Simulation summary

Within ωB97M-V/C-PCM//B3LYP-D4, the aqueous cleavage of the Ge-Ge bond of Ge(GeH3)(OH)F-GeH3 (a cluster model of germanium) by OH⁻ (3 further explicit waters, etchant at 1 mol/L, associative path) (remark: this method missed its lab check) is found to have a Gibbs energy of the reactant complex relative to the separated reactants (25 °C) of -0.2 kJ/mol, a Gibbs energy of the first transition state relative to the separated reactants (Ge-O forms and H transfer, 25 °C) of 11.2 kJ/mol, a Gibbs energy of the first intermediate relative to the separated reactants (adduct, 25 °C) of -17.9 kJ/mol, a Gibbs energy of the second transition state relative to the separated reactants (Ge-Ge breaks, 25 °C) of 35.4 kJ/mol, a Gibbs energy of the second intermediate relative to the separated reactants (with the bond broken and a new group on the center, 25 °C) of 32.0 kJ/mol and a Gibbs energy of the third transition state relative to the separated reactants (H transfer, 25 °C) of 49.1 kJ/mol.
Si-terminated HfSi(210) (lattice constants b < c < a) with adsorbed SiF₂ was studied in detailed balance with unit sticking on RPBE//rev-vdW-DF2 (remark: the same calculation in rev-vdW-DF2 missed its lab check on binding energies), where its log10 of the desorption rate constant in s⁻¹ (200 °C) equals 3.4, its log10 of the desorption rate constant in s⁻¹ (300 °C) equals 5.7 and its log10 of the desorption rate constant in s⁻¹ (400 °C) equals 7.3.
Within DD-PBE0 on HSE06 geometries, Ga on Ge's site next to a vacancy of Ge in diamond-cubic Ge (Fd-3m) (at the measured lattice, charge 0, spin 1/2, about Cs symmetry, nucleus: Ge with 4 Ge at 2.45 to 2.48 Å, 2.48 Å from the atom with the most spin, mean of 2 alike) (remark: sensitive to the k-mesh) is found to have a net spin on the atom (in its Voronoi cell) of 0.045 electrons.
Within HISS + transition-state theory with r2SCAN prefactors, interstitial H in amorphous InGaZnO₄ (cooling rate of 270 × 10¹² K/s) (N = 168 atoms, sample 8) (remark: a learned potential made the glass; the activation energy is too high, to judge by measurements) is found to have a log10 of the defect's diffusivity in cm²/s (charge +1, at 100 °C) of -15.5, a log10 of the defect's diffusivity in cm²/s (charge +1, at 200 °C) of -12.6, a log10 of the defect's diffusivity in cm²/s (charge +1, at 300 °C) of -10.8 and a log10 of the defect's diffusivity in cm²/s (charge +1, at 400 °C) of -9.6.
Within HSE06, a P(In)-Si(In) pair in indium(III) phosphide (InP) (q = +2, S = 1/2, approximate Cs symmetry) is found to have a net spin on all the In atoms of 0.09 electrons, a net spin on all the P atoms of 0.86 electrons and a net spin on all the Si atoms of 0.05 electrons.
Within r2SCAN+rVV10, the band of the symmetric C-H stretch of CH3 bonded to C (one mode per cell) at the reacting site after the step O-H* + SiMe3(OEt) → O-SiMe2(OEt)* + CH4 on alpha-cristobalite SiO₂ (101) surface carrying 4.9 × 10¹⁴ single silanols/cm² (lateral cell size 1.6 nm²) (remark: the product may have lower forms) is found to have a mean length of the stretching bonds of 1.093 Å and a Cartesian force constant between the bond's two atoms (along the bond) of 30.1 eV/Å².
a shorted thin-film capacitor of wurtzite-structured Ga₀.₆₇Sc₀.₃₃N(0001) with Si-terminated CoSi₂(111) as top and bottom electrodes (t = 8 cation planes, chain-ordered alloy with zigzag chains of the less abundant cation, fluorite CoSi₂ lattice-matched to the film by strain, abrupt single-domain model) was studied in r2SCAN+rVV10 (remark: not checked against measurements), where its lower principal strain of the electrode to fit the film (positive if tensile) equals -0.1 % and its higher principal strain of the electrode to fit the film (positive if tensile) equals -0.1 %.
Within RPBE//rev-vdW-DF2, the elementary step Si₃H₈(ads) + Cl(ads) → SiH₃SiH₂SiH₂(ads) + HCl(ads) on C54-TiSi₂(131) (Si/Ti termination, axes a < b < c) (remark: close to its periodic image, so may depend on the cell's size; a reactant or product has no intact minimum) is found to have an activation barrier from the separately adsorbed reactants of 2.21 eV.
Within r2SCAN, a Zn atom (bonded to 4 O; 3.96 Å from the defect) at an O vacancy holding one H (charge -1; as H on metal; the missing O was bonded to 2 Ga and 1 Zn; nearest metals Ga at 1.4 Å, Zn at 1.8 Å, Ga at 2.2 Å, Ga at 3.1 Å and Ga at 3.2 Å) in amorphous GaZnO_x (Ga/Zn = 2/1) (remark: such values missed their lab check; a learned potential made the glass; metals trap two of the electrons) is found to have a quadrupole coupling C_Q of ⁶⁷Zn of 14.4 MHz and a field-gradient asymmetry η of 0.69.
Rh on In's site in bixbyite In2O3 (Ia-3) (on the In site with 6 O neighbours at a mean 2.18 Å, net spin 1 μB at charge +1 and 0 μB at charge 0) was studied in r2SCAN (remark: such energies were too low in their lab check), where its vertical emission energy if radiative (electron capture at charge +1) equals 0.11 eV and its vertical photoionization energy (electron release from charge 0) equals 1.26 eV.
gaseous WHEt5 (name: pentaethylhydridotungsten) was studied in r2SCAN-D4//ωB97X-D3(BJ) (remark: not checked against measurements), where its vertical ionization energy equals 7.85 eV, its adiabatic ionization energy (the cation is rearranged) equals 5.46 eV, its vertical electron affinity equals 0.25 eV, its adiabatic electron affinity (the anion is rearranged) equals 0.98 eV and its anion vertical detachment energy (the anion is rearranged) equals 1.45 eV.
Within optB88-vdW//rev-vdW-DF2, the loss of one H atom from adsorbed H₂O to the Mo(321) surface, leaving OH* and H*, at a N(CH₃)₂ precoverage of 3.6 per nm² (simulation cell of 1.11 nm² in the surface plane) (remark: the same calculation in rev-vdW-DF2 missed its lab check on clean surfaces' barriers; any barrier to entering the layer is left out) is found to have an energy of the transition state relative to the gas-phase reactant of -0.21 eV.
An O atom (bonded to 3 In and 1 Zn; 3.87 Å from the defect) at two interstitial H from a split H2 (charge 0; as one H on metal and a hydroxyl; the metals nearest to either H are Zn at 1.6 Å, In at 2.7 Å, In at 2.8 Å, Zn at 2.8 Å and In at 3.1 Å) in amorphous InGaZnO_x (In/Ga/Zn molar ratio 2/1/2) was studied in r2SCAN (remark: not checked against measurements; a learned potential made the glass; with the core hole its sign may differ), where its initial-state O 1s binding-energy shift (relative to its element's mean in the defect-free film) equals 0.09 eV and its initial-state O 1s binding-energy shift (relative to the same atom without the defect) equals -0.07 eV.
the reaction dmap* → CH3N(CH3)CH2C(CH3)O* + H* on Al/Ni-terminated NiAl(110) precovered with 2.4 dmap per nm² (1.64 nm² cell, dmap: 1-dimethylamino-2-propoxide) was studied in r2SCAN+rVV10//rev-vdW-DF2 (remark: the same calculation in rev-vdW-DF2 missed its lab check on clean surfaces' barriers; the layer has a lower arrangement that the search missed; the layer rearranges into a higher form than its reference, and a lower one may exist; it binds differently on the clean surface; the clean surface's cell may differ in width), where its energy of the transition state less that on the clean surface, both relative to the gas equals 1.19 eV.
Ca-doped layered hexagonal ZnS (25% of cation sites, layers held flat) (zero stress, one Zn₃₆Ca₁₂S₄₈ special quasirandom structure (SQS)) was studied in HSE06 on r2SCAN+rVV10 geometries (remark: this method missed its lab check), where its computed band gap (counting any defect levels) equals 2.8 eV.
the aqueous cleavage of the Si-N bond of SiF3-NHSi(CH3)3 (a cluster model of SiCN) by F⁻ (3 further explicit waters, etchant at 1 mol/L, associative path) was studied in ωB97M-V/SMD//B3LYP-D4 (remark: this method missed its lab check), where its electronic energy of the reactant complex relative to the separated reactants equals -37.7 kJ/mol, its electronic energy of the first transition state relative to the separated reactants (Si-F forms) equals -31.7 kJ/mol, its electronic energy of the first intermediate relative to the separated reactants (adduct) equals -93.3 kJ/mol, its electronic energy of the second transition state relative to the separated reactants (Si-O forms) equals -58.3 kJ/mol, its electronic energy of the second intermediate relative to the separated reactants (adduct) equals -66.0 kJ/mol and its electronic energy of the third transition state relative to the separated reactants (2 H transfers) equals -50.7 kJ/mol.
a free-standing (100) film of 8 cation layers cut from tetragonal (P42/nmc) Hf0.5Zr0.5O2 (indexed on a 3.6 × 3.6 × 5.2 Å cell, Hf and Zr in alternate planes, with 3 NH3 taken up on each face per 37 Å² cell) was studied in r2SCAN+rVV10 (remark: not checked against measurements; some molecules are loosely bound and turn easily; sensitive to the arrangement of H; the k-mesh can miss a band edge), where its electron affinity (from the bulk band edge, mean of both faces) equals 0.70 eV.
An In atom (bonded to 6 O; to 7 O without the defect; 3.49 Å from the defect) at interstitial H (charge -1; as H on metal; nearest metals In at 1.9 Å, In at 2.0 Å, In at 2.7 Å, In at 2.9 Å and In at 3.5 Å) in amorphous InGaZnO_x (In/Ga/Zn molar ratio 4/1/1) was studied in r2SCAN (remark: not checked against measurements; a learned potential made the glass; usually not the lowest form at this charge; without the cell's charged background, about 0.2 eV higher per unit of positive charge; with the core hole its sign may differ), where its initial-state In 1s binding-energy shift (relative to its element's mean in the defect-free film) equals -0.09 eV and its initial-state In 1s binding-energy shift (relative to the same atom without the defect) equals 0.02 eV.
Within PBEsol ΔSCF on HSE06 geometries, an O atom (bonded to 1 H at 1.02 Å and 1 Si at 1.58 Å with an angle of 109°; bonded to the added H; 1.3 Å into the amorphous SiO2 from the interface at the C face (000-1) of 4H-SiC) at interstitial H (charge -1; 0.5 Å into the amorphous SiO2 from the interface at the C face (000-1) of 4H-SiC) in a stack of nitrided SiO₂ layer on the basal faces of 4H-SiC (remark: atoms' shifts narrowly missed their lab check; one small model of the interface; its carriers may lie in a trap of the stack's own; the H stays a proton, with its electrons on the stack's own atoms) is found to have a core-level O 1s binding-energy shift (relative to the mean line inside the amorphous SiO2 without the defect) of -2.29 eV, an initial-state part of the O 1s shift (relative to the mean line inside the amorphous SiO2 without the defect) of -1.83 eV and a final-state (screening) part of the O 1s shift (relative to the mean line inside the amorphous SiO2 without the defect) of -0.46 eV.
Within DD-PBE0 on HSE06 geometries, Co(Zr) in monoclinic zirconium dioxide (P2₁/c, monoclinic) (charge +1, spin 2, about C1 symmetry, nucleus: O with 1 Co at 2.02 Å and 3 Zr at 2.17 to 2.51 Å, 2.02 Å from the atom with the most spin) (remark: a lower, rearranged state exists; the ground state is unsure) is found to have an isotropic ¹⁷O hyperfine coupling a of -4.30 MHz, an axial ¹⁷O hyperfine coupling b (A∥ = a + 2b) of -1.69 MHz, a quadrupole coupling eQVzz/h of ¹⁷O of -4.80 MHz and a net spin on the atom (in its Voronoi cell) of -0.008 electrons.
Within harmonic transition-state theory on optB88-vdW//rev-vdW-DF2, the reaction Co(CH2CHCH2)(CO)3* → Co(CH2CHCH2)(CO)2* + CO* on Si-terminated CoSi2(111) precovered with 16.1 Si per nm² (1.49 nm² cell) (remark: the same calculation in rev-vdW-DF2 missed its lab check on clean surfaces' barriers; the barrier may be too high, as the path starts above the reactants' lowest state; only an estimate, as no saddle converged; may be too fast, as any rise to the separated fragments isn't counted) is found to have a log10 of the forward rate constant in s⁻¹ (200 °C) of 6.0, a log10 of the forward rate constant in s⁻¹ (300 °C) of 7.6, a log10 of the forward rate constant in s⁻¹ (400 °C) of 8.7 and a log10 of the reaction probability per collision from the gas (300 °C) of -1.9.
An O atom (neighbours Ga at 1.82 Å (which has 4 O), Ga at 1.83 Å (4 O), Zn at 2.02 Å (5 O)) in amorphous GaZnO_x (Ga/Zn = 5/1) (quenched structure 3, no defects, broadening of 1 eV, energy axis shifted so the ZnO peak matches experiment) was studied in r2SCAN with half a core hole (remark: not checked against measurements; a learned potential made the glass), where its peak cross-section of the O K-edge absorption (1st of 2 peaks) equals 1.50 Mb and its peak cross-section of the O K-edge absorption (2nd of 2 peaks) equals 0.92 Mb.
Ti on Se's site in free-standing monolayer InSe was studied in HSE06, where its most stable charge with Fermi level in mid gap equals 0.00 e, its highest stable charge equals 1 e and its lowest stable charge equals 0.00 e.
one adsorbed Ga atom on the bare (110) surface of InAs was studied in transition-state theory on HSE06//r2SCAN+rVV10 with r2SCAN+rVV10's prefactor (remark: the same calculation in r2SCAN+rVV10 missed its lab check on barriers), where its rate per path of hopping in the second easiest direction (25 °C) equals 95000 s⁻¹, its rate per path of hopping in the second easiest direction (100 °C) equals 2.8e+06 s⁻¹, its rate per path of hopping in the second easiest direction (250 °C) equals 1.3e+08 s⁻¹ and its rate per path of hopping in the second easiest direction (400 °C) equals 1.1e+09 s⁻¹.